1. Ti$_3$NbRu (R3m): hybrid DFT (HSE06) E$_f$ -0.36 eV per atom
2. Y2N (P-3m1): WC E$_f$ -1.17 eV per atom
3. NaBeAs (P6$_3$/mmc): MS0 E$_f$ -0.50 eV per atom
4. In$_2$ZnSiN$_4$ (Pm): DFT-LDA (remark: doubtful: it includes the strain energy of another functional's geometry) E$_f$ -0.62 eV per atom
5. AgBO$_2$ (Cc): DFT (r2SCAN) E$_f$ -1.62 eV per atom
6. In$_3$AlP$_4$ (R3m): DFT (r2SCAN) E$_f$ -0.45 eV per atom
7. InAl4Sb5 (I-4): DFT-LDA E$_f$ -0.13 eV per atom
8. Zr$_3$S$_2$Se$_4$ (P-3m1): HSE06+D3(BJ) E$_f$ -1.65 eV per atom
9. Mg$_3$Zr (P4/mmm): r2SCAN+rVV10 (remark: doubtful: it includes the strain energy of another functional's geometry) E$_f$ 0.00 eV per atom
10. NbW$_3$S$_8$ (C2/m): optB88-vdW (remark: doubtful: it includes the strain energy of another functional's geometry) E$_f$ -0.82 eV per atom
11. SrPt$_3$Al$_2$ (P6/mmm): optB88-vdW E$_f$ -1.08 eV per atom
12. Hf$_6$TaNbAl$_4$ (C2/m): DFT (r2SCAN) E$_f$ -0.31 eV per atom
13. BaCa$_2$PSb (P4mm): vdW-DF3-opt2 E$_f$ -1.08 eV per atom
14. ScInGaAl$_3$P$_6$ (P3): hybrid DFT (HSE06) E$_f$ -0.66 eV per atom
15. In$_3$Ga$_2$AsSb$_4$ (R3m): DFT (PBEsol) E$_f$ -0.10 eV per atom
16. Mg$_6$In$_2$N (P4/mmm): r2SCAN+rVV10 E$_f$ -0.34 eV per atom